Calculated properties

Calculations on a free-standing ZrO2 slab (parent phase: monoclinic P21/c, orientation: (001), cation layers: 6) (2×1 cell, bare, doped with 1 Ti for Zr per 54 Å² cell, dopants in the outermost cation layer) with one-shot HSE06 on r2SCAN+rVV10 orbitals and geometries (remark: not checked against measurements) yield a dopant solution energy (rutile TiO2 consumed, monoclinic ZrO2 formed) of -0.592 eV per Ti. With r²SCAN, we obtain for an O atom (bonded to 2 In and 2 Ga; 2.32 Å from the defect) at an O vacancy (charge +2; the missing O was bonded to 3 In; nearest metals In at 2.3 Å, In at 2.6 Å, Ga at 2.9 Å, In at 3.3 Å and Ga at 3.4 Å) in amorphous In-Ga-O with In:Ga = 2:1 (remark: such values missed their lab check; a learned potential made the glass) an oxygen-17 quadrupolar coupling C_Q of 3.02 MHz and an EFG asymmetry parameter η of 0.17. Calculations on an O atom (bonded to 1 In, 2 Ga and 1 Zn; to 1 In, 1 Ga and 1 Zn without the defect; 3.33 Å from the defect) at interstitial H (charge +1; as a hydroxyl; nearest metals Ga at 2.6 Å, In at 2.7 Å, In at 2.7 Å, Zn at 3.2 Å and Ga at 3.2 Å) in amorphous In-Ga-Zn oxide (In:Ga:Zn = 2:3:1) with r²SCAN (remark: not checked against measurements; a learned potential made the glass; includes a lasting rearrangement of the glass; without the cell's charged background, about 0.2 eV higher per unit of positive charge; with the core hole its sign may differ) yield an initial-state O 1s core-level shift (CLS) from the mean O binding energy in the defect-free film of 0.02 eV and an initial-state ΔBE(O 1s) vs. the same atom without the defect of 0.07 eV. Calculations on the aqueous cleavage of the Si-Si bond of SiH2(NH2)-SiH3 (a cluster model of silicon-rich nitride) by water (3 further explicit waters, in pure water, associative path) with DLPNO-CCSD(T)/CBS//B3LYP-D4 plus ωB97M-V/SMD solvation (remark: this method missed its lab check; the change with temperature is unreliable) yield a lg(k/s⁻¹) per bond from Eyring theory in pure H2O at 80 °C of -0.9 and a lg(k/s⁻¹) per bond from Eyring theory in pure H2O at 160 °C of 0.1.